Simulation summary

According to PET-MAD-S 1.6 (machine-learned potential), Ca$_{2}$MgSi$_{3}$ (#166) has a volume per atom of 19.9 Å^3/atom.